Relaxed structures from a DFT study of W on Hf's site near the interface of amorphous HfO2 on monolayer WS2

They can include metastable forms and reference structures, such as a clean host or a free molecule. Learned potentials proposed many of the starting structures, and made any amorphous part.

A periodic cell (H16Hf91O192S64W33, charge +1, net moment 1 μB), relaxed in HSE06+D3(BJ):
396
Lattice="12.6809 10.9819 0 -12.6808 10.9819 0 0 0 19.6542" pbc="T T T"
S 1.279 1.394 1.522
S -3.465 4.13 1.533
S -0.297 4.133 1.521
S 2.857 4.136 1.531
S -5.066 6.883 1.512
S -1.882 6.876 1.501
S 1.288 6.889 1.508
S 4.439 6.903 1.523
S 7.619 6.891 1.5
S -9.807 9.638 1.517
S -6.652 9.63 1.528
S -3.467 9.648 1.523
S -0.286 9.647 1.502
S 2.876 9.651 1.523
S 6.03 9.651 1.541
S 9.211 9.656 1.532
S -8.244 12.378 1.511
S -5.062 12.375 1.497
S -1.872 12.386 1.542
S 1.287 12.38 1.544
S 4.441 12.386 1.545
S 7.613 12.382 1.527
S 10.799 12.386 1.548
S -6.65 15.117 1.502
S -3.456 15.111 1.519
S -0.288 15.112 1.536
S 6.026 15.118 1.536
S -1.877 17.857 1.504
S 1.291 17.86 1.525
S -0.288 20.623 1.501
S 2.863 15.117 1.562
S 4.433 17.876 1.553
W -1.868 8.712 3.042
W -5.062 14.206 3.049
W -1.871 19.694 3.045
W -0.295 0.472 3.077
W -1.878 3.238 3.09
W 1.281 3.221 3.084
W -6.644 5.975 3.078
W -3.475 5.975 3.059
W -0.294 5.972 3.06
W 2.868 5.973 3.068
W 6.035 5.972 3.05
W -8.23 8.725 3.084
W -5.064 8.714 3.058
W 1.289 8.716 3.059
W 4.451 8.723 3.079
W 7.613 8.714 3.062
W -9.82 11.466 3.074
W -6.65 11.465 3.057
W -3.482 11.471 3.062
W -0.297 11.454 3.086
W 2.863 11.465 3.098
W 6.031 11.47 3.091
W 9.198 11.474 3.08
W -8.228 14.207 3.064
W -1.882 14.214 3.089
W 1.282 14.202 3.109
W 4.452 14.209 3.102
W 7.62 14.212 3.076
W -3.479 16.954 3.051
W -0.297 16.951 3.073
W 2.865 16.953 3.098
W 1.288 19.697 3.061
S 1.274 1.385 4.624
S 2.881 4.144 4.625
S -3.475 4.157 4.627
S -0.292 4.162 4.628
S -5.052 6.897 4.613
S -1.889 6.889 4.596
S 1.29 6.888 4.615
S 4.462 6.882 4.611
S 7.617 6.883 4.604
S -9.82 9.635 4.624
S -6.634 9.641 4.625
S -3.463 9.614 4.575
S -0.292 9.609 4.605
S 2.863 9.62 4.631
S 6.041 9.627 4.635
S 9.213 9.607 4.582
S -8.226 12.38 4.617
S -5.076 12.379 4.601
S -1.907 12.369 4.629
S 1.268 12.362 4.646
S 7.615 12.388 4.636
S 10.787 12.377 4.63
S -6.64 15.127 4.602
S -3.488 15.132 4.612
S -0.305 15.137 4.642
S 6.046 15.134 4.633
S -1.901 17.868 4.596
S 1.281 17.877 4.631
S 4.461 17.877 4.636
S -0.293 20.593 4.6
S 4.45 12.377 4.652
S 2.873 15.128 4.659
H 8.985 10.236 6.665
H -3.604 9.928 6.799
H -1.399 7.388 7.017
H -4.078 14.179 6.957
H -1.422 18.412 6.955
H -3.684 3.483 7.177
O -10.187 12.927 7.21
O -0.56 2.615 7.345
O 11.901 10.704 7.306
O 9.162 10.891 7.345
O 2.424 13.075 7.306
O -0.538 7.504 7.426
O -3.611 10.639 7.443
O -0.907 10.691 7.368
H 6.246 16.4 7.35
O -0.591 18.483 7.433
O -5.911 6.221 7.483
Hf 10.754 12.258 7.546
O -4.175 13.418 7.541
O -0.791 13.559 7.472
O 1.637 4.78 7.634
O 3.667 6.694 7.579
Hf -2.155 12.181 7.609
H -6.296 16.33 7.576
O 3.58 17.503 7.632
O 6.83 6.204 7.699
O 1.507 15.734 7.705
O -8.384 9.706 7.796
O 5.284 14.87 7.836
O 4.262 9.836 7.875
O 8.951 13.872 7.941
O -7.252 14.896 7.895
O -10.783 9.72 7.965
O 1.869 9.794 7.989
Hf 3.642 4.814 8.238
O -7.491 11.973 8.194
Hf 1.124 2.863 8.335
Hf -9.599 11.423 8.306
O 5.13 12.137 8.302
Hf 3.536 15.639 8.336
O -1.607 4.993 8.421
O 7.53 9.126 8.439
Hf -0.067 9.311 8.441
Hf 3.027 11.517 8.369
Hf 0.922 13.817 8.399
O -1.784 15.996 8.422
Hf -0.044 20.295 8.41
Hf 0.154 5.829 8.638
O -5.091 8.834 8.578
Hf -6.131 13.411 8.594
Hf 0.11 16.835 8.637
Hf 3.265 19.121 8.617
Hf 3.243 8.229 8.68
Hf 6.577 13.627 8.697
Hf -6.682 10.05 8.778
Hf 5.922 10.306 8.873
O 1.301 7.536 9.105
O 1.309 18.449 9.092
O 1.065 1.124 9.308
Hf -5.484 6.857 9.255
Hf 7.191 7.243 9.261
O 7.473 11.732 9.266
Hf 9.064 10.188 9.39
O -5.254 11.558 9.372
O 10.443 11.791 9.439
O 1.039 12.089 9.357
O -3.575 17.531 9.433
O -1.999 19.932 9.434
O 3.051 3.225 9.504
O -3.536 6.447 9.462
O -7.401 7.925 9.497
O -1.963 8.845 9.495
Hf -3.599 9.989 9.511
O -2.387 11.768 9.517
O 5.295 8.108 9.585
O 7.46 15.473 9.589
Hf -3.048 4.43 9.652
O 2.846 14.206 9.681
O -4.679 15.02 9.782
W -2.969 15.673 9.756
O 0.338 15.201 9.931
O 0.702 4.245 9.988
O 3.544 5.668 10.058
O 3.725 16.494 10.215
O -9.516 11.159 10.322
O 0.445 9.713 10.39
O 3.174 11.125 10.36
O 0.467 20.694 10.353
O -0.453 6.535 10.51
O -6.66 13.536 10.537
O -0.488 17.591 10.485
O -1.538 3.227 10.623
O 5.95 13.574 10.557
O -6.96 10.312 10.689
O -1.92 14.255 10.728
O -9.598 8.311 10.751
O 3.092 8.267 10.822
O 8.411 8.621 10.838
O 5.801 10.598 10.822
O 6.56 6.124 10.904
Hf -2.448 7.354 11.028
O -4.184 8.528 10.989
O 8.55 13.696 11.024
Hf -2.45 18.532 10.957
O -6.189 6.22 11.165
Hf 0.895 7.96 11.227
Hf -11.52 11.535 11.202
Hf 0.908 18.955 11.199
Hf 4.651 6.834 11.315
O 8.866 10.991 11.32
Hf 1.17 11.489 11.252
Hf 10.309 12.599 11.346
Hf 4.626 17.955 11.318
Hf 2.853 4.015 11.354
O -2.426 5.346 11.428
O -3.887 10.902 11.391
O -2.413 16.484 11.391
Hf -5.83 11.885 11.453
Hf 7.098 12.091 11.466
Hf -2.53 12.52 11.48
Hf 2.999 14.951 11.547
Hf 6.868 15.166 11.623
Hf -0.471 4.694 11.715
Hf -5.859 15.124 11.688
Hf -0.481 15.706 11.757
Hf 4.062 10.092 11.877
Hf -8.667 10.179 11.854
O -4.444 13.407 11.887
O 4.79 4.534 12.032
O 1.514 16.358 11.983
O 1.817 2.297 12.1
O 1.52 5.407 12.053
O -0.65 0.766 12.192
O -1.022 8.259 12.186
O -0.681 11.751 12.177
O 1.827 13.262 12.166
O -1.01 19.317 12.152
O 4.917 15.199 12.368
O 5.321 8.508 12.471
O -7.512 8.599 12.543
O 2.08 10.186 12.509
O -10.588 10.281 12.523
O -7.74 11.698 12.739
Hf 8.223 9.325 12.795
Hf -4.341 9.336 12.883
O -4.357 15.743 13.002
O -3.382 18.443 12.972
O 1.548 18.874 13.047
O -4.476 4.693 13.1
O 3.718 6.649 13.107
O -3.373 7.409 13.104
O 1.461 7.846 13.098
O 4.54 11.525 13.1
O 6.872 13.431 13.075
O 3.759 17.494 13.148
O 7.148 10.915 13.215
O -5.407 11.01 13.314
O 9.809 12.717 13.315
O -0.33 3.536 13.406
O -0.362 14.555 13.392
O 9.936 9.861 13.539
O -2.703 12.662 13.482
O -6.3 14.037 13.501
O -0.551 6.08 13.597
O -2.628 9.829 13.578
O -0.499 17.122 13.618
O 2.935 3.95 13.687
O 2.799 15.019 13.744
Hf 1.93 6.052 14.027
Hf 1.801 17.062 14.018
O 6.075 5.914 14.065
Hf -1.558 7.89 14.143
Hf -1.638 18.981 14.079
Hf 1.399 2.606 14.183
O -6.648 5.971 14.236
Hf -1.367 11.307 14.203
Hf 11.175 11.388 14.156
Hf 1.343 13.585 14.19
Hf -4.141 13.995 14.171
Hf 5.025 7.661 14.343
Hf 8.539 14.017 14.347
Hf 4.849 4.245 14.397
Hf -7.678 7.732 14.382
O 7.212 8.324 14.419
Hf 1.666 9.412 14.414
Hf -4.587 17.278 14.39
Hf 1.605 20.447 14.422
Hf -4.611 6.303 14.46
O -5.509 8.344 14.45
Hf 5.887 11.877 14.482
Hf 4.661 15.468 14.503
O -0.426 20.616 14.544
Hf -6.768 11.883 14.551
O -0.361 9.513 14.65
O -10.911 11.536 14.713
O 1.648 11.509 14.677
O 3.639 9.124 14.832
O -9.128 9.109 14.87
Hf -1.072 4.772 15.148
O -2.637 17.227 15.126
O -2.692 6.106 15.207
O -8.065 13.279 15.231
O 4.799 13.495 15.174
Hf -1.13 15.766 15.213
O 1.013 4.562 15.318
O 0.94 15.552 15.345
O -0.207 1.756 15.379
O 3.628 5.849 15.408
O 1.537 7.502 15.414
O -0.221 12.783 15.4
O 1.313 18.524 15.384
O -2.466 3.274 15.479
O -5.139 12.761 15.5
O -2.528 14.302 15.462
O -4.803 15.535 15.473
O 3.455 16.87 15.495
O -4.885 4.533 15.564
O 7.528 12.779 15.581
O -7.016 10.305 15.693
O 5.748 10.337 15.74
O -2.433 11.492 15.842
O 10.204 11.539 15.838
O -2.73 8.675 15.913
O 9.973 8.736 15.898
O 2.272 13.568 16.136
O 2.247 2.583 16.189
O -0.66 6.68 16.237
O -7.456 7.813 16.41
O 5.291 7.795 16.366
O -4.839 6.939 16.526
O 7.884 6.933 16.49
O -7.315 15.355 16.538
O -0.688 17.485 16.493
Hf -5.617 8.884 16.627
Hf 7.107 8.896 16.601
O 5.279 15.511 16.634
O -11.046 9.675 16.654
O 1.706 9.665 16.662
Hf 1.305 11.698 16.749
Hf -11.405 11.717 16.765
Hf -8.803 9.513 16.897
Hf 3.952 9.509 16.858
Hf -1.448 2.125 17.06
Hf -2.467 7.093 17.136
O -4.583 10.501 17.13
Hf -1.451 13.055 17.06
Hf 4.244 13.442 17.139
Hf -2.495 18.11 17.133
O -0.826 4.159 17.151
Hf 0.875 7.742 17.236
O 8.104 10.529 17.211
Hf -8.449 13.407 17.187
O -0.852 15.04 17.179
Hf 1.245 4.002 17.319
O 3.365 11.516 17.314
Hf 1.224 14.96 17.317
Hf -5.425 16.012 17.291
Hf 0.827 18.703 17.276
Hf -5.473 5.076 17.384
Hf 3.85 6.004 17.39
Hf -2.394 10.161 17.374
Hf 10.273 10.208 17.382
O -0.573 11.086 17.443
O -9.369 11.502 17.415
O 12.073 11.138 17.457
Hf -4.897 12.518 17.48
Hf 7.747 12.541 17.547
Hf 3.801 16.975 17.485
O 1.645 5.946 17.823
O 3.128 7.903 17.808
O 3.044 18.9 17.838
O -6.832 12.518 17.932
O 1.642 16.898 17.873
O 0.519 2.255 18.048
O 3.282 4.045 18.04
O -1.03 8.399 17.974
O 5.806 12.58 17.974
O 0.562 13.187 18.04
O -1.048 19.454 17.95
O -4.784 14.391 18.108
O 3.246 14.981 18.069
O 5.692 9.393 18.172
O -7.037 9.489 18.164
O -2.925 12.204 18.208
O 9.756 12.293 18.207
O 7.831 14.424 18.185
O -3.483 16.63 18.225
O -3.508 5.668 18.27
O -3.673 8.511 18.283
O 8.996 8.517 18.281
O 5.696 6.015 18.47
H -6.859 10.382 18.49
H 5.889 10.236 18.594
H -3.1 15.851 18.634
O 5.66 17.058 18.561
H -3.151 4.881 18.688
H 5.865 6.787 19.015
H -6.859 6.811 19.157
H -3.762 8.356 19.224
H 8.868 8.385 19.221

A periodic cell (H16Hf91O192S64W33), relaxed in HSE06+D3(BJ):
396
Lattice="12.6809 10.9819 0 -12.6808 10.9819 0 0 0 19.6542" pbc="T T T"
S 1.298 1.505 1.522
S -3.451 4.233 1.531
S -0.284 4.236 1.526
S 2.873 4.243 1.542
S -5.052 6.988 1.505
S -1.869 6.975 1.498
S 1.301 6.987 1.512
S 4.443 7.006 1.531
S 7.62 6.993 1.487
S -0.272 9.749 1.491
S -9.788 9.753 1.509
S -6.637 9.753 1.533
S -3.455 9.757 1.509
S 2.887 9.753 1.514
S 6.037 9.756 1.525
S 9.218 9.771 1.512
S -8.227 12.489 1.523
S -5.054 12.483 1.505
S -1.862 12.49 1.533
S 1.3 12.483 1.528
S 4.454 12.49 1.528
S 7.625 12.49 1.515
S 10.812 12.498 1.538
S -6.642 15.221 1.51
S -3.449 15.21 1.507
S -0.277 15.214 1.513
S 2.878 15.223 1.54
S 6.044 15.224 1.524
S -1.865 17.96 1.476
S 1.309 17.97 1.499
S 4.455 17.986 1.533
S -0.271 20.736 1.477
W -1.857 8.817 3.031
W 7.625 8.821 3.042
W -3.467 17.059 3.026
W -0.281 17.057 3.044
W -1.856 19.801 3.014
W 1.301 19.804 3.04
W -0.283 0.577 3.065
W -1.868 3.34 3.092
W 1.293 3.326 3.091
W -6.633 6.081 3.067
W -3.465 6.078 3.055
W -0.284 6.075 3.063
W 2.878 6.077 3.08
W 6.045 6.078 3.051
W -8.217 8.831 3.075
W -5.05 8.82 3.051
W 1.301 8.821 3.053
W 4.463 8.832 3.074
W -9.806 11.573 3.077
W -6.635 11.577 3.072
W -3.467 11.577 3.059
W -0.283 11.56 3.072
W 2.876 11.573 3.083
W 6.044 11.576 3.077
W 9.21 11.58 3.066
W -8.216 14.313 3.078
W -5.047 14.317 3.051
W -1.868 14.322 3.076
W 1.295 14.309 3.088
W 4.465 14.315 3.083
W 7.631 14.316 3.069
W 2.882 17.061 3.074
S 1.281 1.485 4.624
S 2.89 4.248 4.637
S -3.467 4.26 4.625
S -0.284 4.263 4.635
S -5.045 7.001 4.608
S -1.883 6.996 4.589
S 1.297 6.998 4.619
S 4.475 6.995 4.616
S 7.638 6.995 4.587
S -9.811 9.734 4.616
S -6.622 9.741 4.623
S -3.449 9.716 4.563
S -0.281 9.716 4.592
S 2.874 9.734 4.622
S 6.059 9.736 4.622
S 9.232 9.707 4.554
S -8.218 12.485 4.631
S -5.05 12.495 4.614
S -1.888 12.477 4.619
S 1.282 12.473 4.63
S 4.462 12.486 4.636
S 7.627 12.49 4.625
S 10.796 12.469 4.624
S -6.621 15.238 4.609
S -0.289 15.249 4.62
S 2.886 15.235 4.636
S 6.053 15.24 4.623
S -3.468 15.251 4.596
S -1.888 17.975 4.559
S 1.295 17.981 4.604
S 4.469 17.98 4.623
S -0.282 20.693 4.578
H 9.046 10.145 6.664
H -3.692 10.164 6.692
H -1.388 18.545 6.79
H -1.439 7.432 7.004
H -3.652 3.436 7.153
O -10.236 12.953 7.241
O -0.86 10.732 7.329
O 11.872 10.669 7.3
O 2.492 13.061 7.291
O -0.566 18.569 7.287
O -0.624 2.582 7.361
O -0.566 7.53 7.392
O -3.6 10.825 7.381
O 9.132 10.809 7.352
O -0.714 13.62 7.378
H 6.252 16.441 7.453
O 1.588 4.746 7.628
O -5.938 6.284 7.571
O 3.671 6.606 7.628
Hf -2.059 12.246 7.606
Hf 10.712 12.203 7.558
O 1.546 15.763 7.582
H -6.027 16.32 7.562
O -3.722 13.971 7.671
O -5.237 16.881 7.72
O 3.623 17.543 7.658
O -8.422 9.728 7.815
O -7.351 14.898 7.826
O 5.28 14.868 7.838
O -1.987 16.176 7.816
O 1.873 9.758 7.945
O 4.28 9.776 7.886
O 8.954 13.816 7.907
O -10.827 9.698 7.97
O 5.137 12.103 8.233
Hf 3.58 4.726 8.288
O -1.683 5.009 8.339
Hf -9.676 11.416 8.324
Hf 3.022 11.48 8.336
O -7.636 12.007 8.293
Hf 3.536 15.674 8.318
Hf 1.043 2.836 8.373
Hf -0.077 9.323 8.404
Hf 0.972 13.84 8.365
W -3.609 15.645 8.352
Hf 0.042 16.835 8.442
Hf -0.092 20.264 8.447
O -5.147 8.959 8.504
O 7.543 9.016 8.454
Hf 0.097 5.816 8.585
Hf 3.216 19.149 8.636
Hf 3.239 8.185 8.655
Hf -6.272 13.447 8.746
Hf 6.575 13.609 8.678
Hf 5.974 10.311 8.789
Hf -6.758 10.143 8.858
O 1.255 18.39 9.026
O 1.297 7.508 9.077
O 7.479 11.704 9.237
O 1.024 1.069 9.322
Hf -5.477 7.019 9.295
O -5.275 11.65 9.258
O 1.022 12.086 9.308
O -3.572 6.419 9.438
Hf 7.268 7.218 9.436
O -2.012 8.866 9.435
Hf 9.118 10.046 9.389
Hf -3.64 10.053 9.446
O 10.439 11.698 9.449
O -2.012 19.818 9.387
O 5.326 7.894 9.529
O -2.352 11.747 9.485
O -5.145 15.11 9.536
O -3.573 17.275 9.511
O 2.951 3.186 9.586
Hf -3.062 4.408 9.613
O -7.405 8.051 9.571
O 7.483 15.352 9.592
O 2.764 14.267 9.673
H -2.851 15.046 9.705
O 0.253 15.284 9.676
O 0.527 4.243 9.887
O 3.682 5.516 10.169
O 3.76 16.472 10.208
O 0.427 9.717 10.344
O -9.534 11.082 10.33
O 3.141 11.165 10.33
O -0.609 17.501 10.314
O 0.469 20.585 10.409
O -0.469 6.543 10.468
O 5.921 13.51 10.534
O -1.603 3.176 10.613
O -6.831 13.488 10.621
O 5.77 10.515 10.722
O 3.013 19.199 10.741
O 3.118 8.246 10.769
O 8.389 8.42 10.819
O -6.897 10.451 10.792
O -4.255 8.474 10.874
Hf -2.469 7.344 10.963
O -1.271 13.889 10.971
O -6.205 6.187 11.111
O 6.587 6.154 11.07
O 8.516 13.573 11.054
Hf -2.456 18.141 11.054
Hf 0.866 7.971 11.179
Hf -11.52 11.44 11.219
Hf 1.101 11.532 11.236
Hf 0.851 18.771 11.185
Hf 4.664 6.84 11.334
O 8.841 10.857 11.294
Hf 10.284 12.531 11.338
O -4.268 13.471 11.304
Hf 4.606 17.956 11.306
O -2.417 5.335 11.377
O -3.937 10.844 11.361
Hf 7.068 12.02 11.429
Hf -2.482 12.521 11.422
Hf 3.007 3.921 11.479
Hf 2.962 14.995 11.544
Hf -5.724 11.989 11.589
Hf -5.707 15.069 11.584
Hf 6.838 15.112 11.591
Hf -0.538 15.555 11.64
Hf -0.472 4.661 11.659
Hf 4.013 10.127 11.82
O -2.276 16.371 11.845
Hf -8.636 10.184 11.901
O 1.463 16.415 11.909
O 1.562 5.302 11.993
O 1.828 2.239 12.112
O -1.034 19.132 12.149
O -0.652 0.728 12.194
O -1.041 8.242 12.153
O 1.774 13.288 12.153
O 4.952 4.366 12.27
O -0.671 11.583 12.285
O 5.279 8.545 12.437
O 4.896 15.144 12.36
O -7.511 8.568 12.542
O 2.044 10.198 12.459
O -10.554 10.276 12.564
Hf -4.412 9.262 12.801
Hf 8.271 9.279 12.765
O -7.916 11.656 12.934
O -3.403 7.363 13.017
O 1.518 7.829 13.019
O 4.571 11.551 13.004
O 1.537 18.871 13.04
O -4.486 4.642 13.052
O 6.856 13.371 13.058
O -4.487 15.656 13.121
O 3.746 17.456 13.114
O -3.432 18.399 13.059
O 3.787 6.56 13.19
O 7.131 10.841 13.172
O -5.895 13.453 13.201
O -5.481 10.858 13.336
O 9.802 12.649 13.311
O -0.361 3.522 13.362
O -2.84 12.629 13.434
O 9.959 9.83 13.524
O -0.301 14.648 13.518
O -0.498 6.084 13.575
O -2.712 9.765 13.569
O 2.881 3.947 13.69
O 2.754 15.036 13.731
O -0.378 17.241 13.903
Hf 1.854 6.032 13.985
Hf 1.756 17.058 14.032
Hf -1.606 7.877 14.097
Hf -1.622 18.928 14.101
Hf 1.366 2.572 14.156
O -6.654 5.91 14.199
Hf -1.478 11.265 14.196
Hf 11.191 11.34 14.154
Hf 1.318 13.577 14.206
O 6.053 5.984 14.258
Hf 5.074 7.784 14.325
Hf -4.104 13.991 14.347
Hf 8.536 13.973 14.301
Hf -4.63 6.262 14.412
Hf -7.699 7.67 14.377
O -5.522 8.276 14.413
O 7.211 8.335 14.434
Hf 1.623 9.412 14.368
Hf 5.891 11.859 14.433
Hf 1.631 20.419 14.427
Hf 4.717 4.441 14.472
Hf 4.638 15.434 14.477
Hf -4.593 17.269 14.476
O -0.405 20.575 14.533
O -0.409 9.491 14.623
Hf -6.74 11.893 14.553
O -10.93 11.518 14.721
O 1.692 11.482 14.678
O 3.588 9.117 14.808
O -9.084 9.114 14.875
Hf -1.096 4.752 15.114
O -2.695 6.113 15.133
O 4.778 13.454 15.148
O -7.901 13.458 15.206
O -2.628 17.197 15.211
O 0.965 4.535 15.284
Hf -1.063 15.777 15.279
O -0.212 1.756 15.359
O -2.479 3.252 15.447
O 1.484 7.494 15.363
O -0.23 12.7 15.403
O 1.407 18.524 15.44
O -4.874 4.497 15.528
O 3.452 5.715 15.499
O 7.526 12.736 15.545
O -2.468 14.264 15.536
O 1.003 15.554 15.452
O 3.507 16.889 15.473
O -5.127 12.775 15.623
O -4.821 15.526 15.586
O 5.724 10.287 15.665
O -6.963 10.323 15.772
O 10.215 11.516 15.835
O -2.799 8.679 15.928
O 10.033 8.717 15.928
O -2.487 11.474 15.879
O 2.282 2.589 16.144
O -0.692 6.651 16.219
O 2.27 13.533 16.154
O -7.413 7.797 16.385
O 5.231 7.795 16.365
O -4.826 6.897 16.491
O 7.863 6.968 16.547
Hf -5.58 8.874 16.601
Hf 7.06 8.91 16.603
O 1.667 9.632 16.639
O -7.348 15.471 16.648
O 5.287 15.467 16.613
O -0.635 17.447 16.632
O -10.998 9.68 16.684
Hf 1.284 11.662 16.737
Hf 3.891 9.477 16.847
Hf -11.369 11.711 16.755
Hf -8.748 9.515 16.891
Hf -1.44 2.108 17.036
O -0.841 4.139 17.119
Hf -2.498 7.073 17.105
Hf -1.44 13.031 17.086
Hf 4.243 13.391 17.12
Hf 0.834 7.716 17.204
O 8.108 10.489 17.206
Hf -8.433 13.45 17.166
O -0.817 15.003 17.245
Hf -2.436 18.118 17.19
Hf 1.239 3.997 17.277
Hf -5.477 5.045 17.344
O -4.605 10.502 17.258
O 3.35 11.474 17.318
Hf 0.893 18.694 17.315
Hf -2.428 10.151 17.406
Hf 10.315 10.19 17.394
O 12.101 11.142 17.445
O -9.321 11.522 17.368
Hf 1.256 14.927 17.38
Hf -5.443 16.057 17.393
Hf 3.823 5.978 17.451
O -0.599 11.05 17.461
Hf 7.763 12.512 17.512
Hf 3.827 16.954 17.472
Hf -4.918 12.529 17.592
O 1.602 5.929 17.833
O 3.079 7.89 17.821
O 3.102 18.889 17.841
O 5.819 12.506 17.935
O 1.715 16.875 17.922
O 0.537 2.258 18.021
O -1.057 8.368 17.958
O -6.865 12.584 17.993
O -0.98 19.488 17.973
O 3.248 4.02 18.081
O 5.639 9.455 18.148
O 0.582 13.131 18.059
O 3.292 14.934 18.077
O -3.506 5.628 18.239
O -6.988 9.34 18.198
O 9.764 12.276 18.196
O -4.823 14.421 18.206
O 7.814 14.391 18.159
O -3.695 8.454 18.293
O -2.92 12.228 18.255
O -3.468 16.647 18.266
O 9.102 8.534 18.356
O -6.997 6.081 18.544
O 5.673 6.098 18.545
H 5.807 10.344 18.487
H -3.085 15.85 18.638
H -3.141 4.842 18.65
H -6.762 10.157 18.652
H -6.832 6.921 18.981
H 5.821 6.895 19.059
H -3.828 8.25 19.219
H 9.032 8.391 19.299
